First-principles data

compound, case, method, remark, result
TiN(100) with Pt in place of one Ti atom 0.2 Å below the surface, -, RPBE on rescaled rev-vdW-DF2 geometries, the same calculation in rev-vdW-DF2 missed its lab check on pure metals, reaction energy ΔE for host + Pt(s) → Pt-substituted host + Ti(s) 5.07 eV; segregation energy relative to the equivalent site 4.2 Å below the surface (negative if this site is favored) -2.07 eV
La substituting for Ta in amorphous Ta4N, average over sites, r2SCAN, not checked against measurements; a learned potential made the glass, E_sub (vs. bulk La and bulk Ta) 2.42 eV
Zn substituting for one Ti atom at a depth of 1.1 Å in Si/Ti-terminated Ti5Si3(0001), Zn moves off-site on relaxation, r2SCAN+rVV10 on rescaled rev-vdW-DF2 geometries, the same calculation in rev-vdW-DF2 missed its lab check on pure metals; the slab may have a lower magnetic state, reaction energy ΔE for host + Zn(s) → Zn-substituted host + Ti(s) 1.81 eV; segregation energy relative to the equivalent site 3.8 Å below the surface (negative if this site is favored) 0.15 eV
Mg substituting for W in amorphous W50Si20N30, average over sites, RPBE on r2SCAN geometries, not checked against measurements; a learned potential made the glass, E_sub (vs. bulk Mg and bulk W) 0.03 eV
Re substituting for Ru in amorphous Ru37Ta37N26, average over sites, PBEsol on r2SCAN geometries, not checked against measurements; a learned potential made the glass; only 2 sites gave a value, E_sub (vs. bulk Re and bulk Ru) 0.34 eV
single Br-for-Mo substitution 1.7 Å deep in the Si-terminated (10-11) slab of hexagonal MoSi2, Br moves off-site on relaxation, BEEF-vdW on rescaled rev-vdW-DF2 geometries, "the same calculation in rev-vdW-DF2 missed its lab check on pure metals; a host atom moved far off its site; metastable, as a structure with a displaced host atom lies lower", formation energy of substitutional Br on the Mo site relative to HBr(g) − 1/2 H2(g) and Mo(s) 1.83 eV
La substituting for Ru in amorphous Ru50Ti50, average over sites, PBEsol on r2SCAN geometries, not checked against measurements; a learned potential made the glass, E_sub (vs. bulk La and bulk Ru) 2.06 eV
In substituting for one Si atom at a depth of 1.9 Å in Co/Si-terminated CoSi2(110), -, BEEF-vdW on rescaled rev-vdW-DF2 geometries, the same calculation in rev-vdW-DF2 missed its lab check on pure metals, "ΔE_sub (In from InH3(g) − 3/2 H2(g), Si to Si(s)) -0.02 eV; segregation energy relative to the equivalent site 3.8 Å below the surface (negative if this site is favored) 0.00 eV"
ferromagnetic Ni(100) slab with one Zr-for-Ni substitution 5.2 Å below the surface, -, rev-vdW-DF2, this method missed its lab check on pure metals, Zr-on-Ni substitutional formation energy E_form with chemical potentials from the elemental solids (Ni ferromagnetic) -0.97 eV
one Ti atom replacing one Si atom 0.4 Å under the Si-terminated (021) face of ZrSi2, "b > a > c, Ti off-site after relaxation", rev-vdW-DF2, this method missed its lab check on pure metals, reaction energy ΔE for host + Ti(s) → Ti-substituted host + Si(s) 1.49 eV; segregation energy relative to the equivalent site 5.3 Å below the surface (negative if this site is favored) -0.39 eV
substitutional Rh on a top-layer Si site of the Ru/Si-terminated CsCl-structure RuSi(110) surface, -, rev-vdW-DF2, this method missed its lab check on pure metals, reaction energy ΔE for host + Rh(s) → Rh-substituted host + Si(s) 1.86 eV; segregation energy relative to the equivalent site 4.2 Å below the surface (negative if this site is favored) -0.30 eV
one Pd atom replacing one Sc atom 4.8 Å under the Sc-terminated (010) face of ScSi, in the c < a < b setting, rev-vdW-DF2, this method missed its lab check on pure metals, reaction energy ΔE for host + Pd(s) → Pd-substituted host + Sc(s) 1.50 eV
Sb substituting for Zr in amorphous ZrB2, average over sites, PBEsol on r2SCAN geometries, not checked against measurements; a learned potential made the glass, E_sub (vs. bulk Sb and bulk Zr) 3.87 eV
In substituting for one Si atom at a depth of 5.0 Å in Ni/Si-terminated NiSi(010), indices refer to a cell with b < a < c, BEEF-vdW on rescaled rev-vdW-DF2 geometries, the same calculation in rev-vdW-DF2 missed its lab check on pure metals, "ΔE_sub (In from InH3(g) − 3/2 H2(g), Si to Si(s)) -0.54 eV"
Nb on W's site in amorphous W36Si14N50, mean over sites, RPBE on r2SCAN geometries, not checked against measurements; a learned potential made the glass, E_sub (vs. bulk Nb and bulk W) -1.23 eV
aluminum replacing one tantalum atom 3.7 Å below the nitrogen-terminated (10-11) face of ε-phase TaN, -, RPBE on rescaled rev-vdW-DF2 geometries, the same calculation in rev-vdW-DF2 missed its lab check on pure metals, reaction energy ΔE for host + Al(s) → Al-substituted host + Ta(s) 1.77 eV
As in place of one Ti atom 3.1 Å below the Si/Ti-terminated TiSi(210) surface, "axes b < c < a, As relaxes off the site", r2SCAN+rVV10 on rescaled rev-vdW-DF2 geometries, the same calculation in rev-vdW-DF2 missed its lab check on pure metals, "ΔE_sub (As from AsH3(g) − 3/2 H2(g), Ti to Ti(s)) 3.00 eV; segregation energy relative to the equivalent site 5.1 Å below the surface (negative if this site is favored) -0.66 eV"
Nb substituting for Cu in amorphous Cu50Zr50, average over sites, r2SCAN, not checked against measurements; a learned potential made the glass, E_sub (vs. bulk Nb and bulk Cu) 1.16 eV
Nb_W in W(100) (site depth 1.5 Å), -, BEEF-vdW on rescaled rev-vdW-DF2 geometries, the same calculation in rev-vdW-DF2 missed its lab check on pure metals, reaction energy ΔE for host + Nb(s) → Nb-substituted host + W(s) -0.20 eV; segregation energy relative to the equivalent site 4.6 Å below the surface (negative if this site is favored) -0.02 eV
Sb on W's site in amorphous W36Si14N50, mean over sites, RPBE on r2SCAN geometries, not checked against measurements; a learned potential made the glass; the glass settled further at some sites, E_sub (vs. bulk Sb and bulk W) 2.13 eV
Zr substituting for one Ru atom at a depth of 4.2 Å in Al/Ru-terminated RuAl(110), -, BEEF-vdW on rescaled rev-vdW-DF2 geometries, the same calculation in rev-vdW-DF2 missed its lab check on pure metals, reaction energy ΔE for host + Zr(s) → Zr-substituted host + Ru(s) 0.35 eV
W in place of one Ni atom 4.3 Å below the Al-terminated NiAl(100) surface, -, r2SCAN+rVV10 on rescaled rev-vdW-DF2 geometries, the same calculation in rev-vdW-DF2 missed its lab check on pure metals; the clean slab may be magnetic, W-on-Ni substitutional formation energy E_form with chemical potentials from the elemental solids (Ni ferromagnetic) 2.81 eV
W substituting for one Ti atom 1.0 Å beneath the Si-terminated (021) surface of C49-TiSi2, "a shortest, c intermediate, b longest axis", r2SCAN+rVV10 on rescaled rev-vdW-DF2 geometries, the same calculation in rev-vdW-DF2 missed its lab check on pure metals; the real surface would probably be partly covered by its own adatoms, reaction energy ΔE for host + W(s) → W-substituted host + Ti(s) 1.20 eV; segregation energy relative to the equivalent site 4.5 Å below the surface (negative if this site is favored) -0.42 eV
Nb substituting for Ru in amorphous Ru50Ti50, average over sites, PBEsol on r2SCAN geometries, not checked against measurements; a learned potential made the glass, E_sub (vs. bulk Nb and bulk Ru) 0.68 eV
Re substituting for Zr in amorphous Zr41Si11N48, average over sites, RPBE on r2SCAN geometries, not checked against measurements; a learned potential made the glass, E_sub (vs. bulk Re and bulk Zr) 3.78 eV
substitutional Pd atom in the top layer of Ru(10-11), -, rev-vdW-DF2, this method missed its lab check on pure metals, reaction energy ΔE for host + Pd(s) → Pd-substituted host + Ru(s) -0.51 eV; segregation energy relative to the equivalent site 4.4 Å below the surface (negative if this site is favored) -1.02 eV
Be substituting for Zr in amorphous Ni50Zr50, average over sites, PBEsol on r2SCAN geometries, not checked against measurements; a learned potential made the glass; only 2 sites gave a value, E_sub (vs. bulk Be and bulk Zr) 0.55 eV
one Ir atom replacing one Al atom 4.0 Å under the Al-terminated (110) face of Al3Ta, -, rev-vdW-DF2, this method missed its lab check on pure metals, reaction energy ΔE for host + Ir(s) → Ir-substituted host + Al(s) 0.57 eV
Sc substituting for one Si atom at a depth of 4.4 Å in Co/Si-terminated CoSi(100), -, r2SCAN+rVV10 on rescaled rev-vdW-DF2 geometries, the same calculation in rev-vdW-DF2 missed its lab check on pure metals; the slab may have a lower magnetic state; the clean slab may be magnetic, reaction energy ΔE for host + Sc(s) → Sc-substituted host + Si(s) 1.10 eV
single Pd-for-Ni substitution 0.7 Å under the terminating Si plane of NiSi2(111), -, rev-vdW-DF2, this method missed its lab check on pure metals, Pd-on-Ni substitutional formation energy E_form with chemical potentials from the elemental solids (Ni ferromagnetic) 0.42 eV; segregation energy relative to the equivalent site 3.8 Å below the surface (negative if this site is favored) -0.23 eV
substitutional S atom in the top layer of Mo(111), -, RPBE on rescaled rev-vdW-DF2 geometries, the same calculation in rev-vdW-DF2 missed its lab check on pure metals, "E_sub (S from H2S(g) − H2(g), Mo to Mo(s)) -1.65 eV; segregation energy relative to the equivalent site 5.2 Å below the surface (negative if this site is favored) -3.62 eV"
Nb on Ta's site in amorphous Ir45Ta55, mean over sites, r2SCAN, not checked against measurements; a learned potential made the glass; only 2 sites gave a value, E_sub (vs. bulk Nb and bulk Ta) 0.13 eV